Calculated properties

- Zr2Ge, (101)-oriented film, ≈10-Å-thick layer: HSE06 calculated Eg 0.00 eV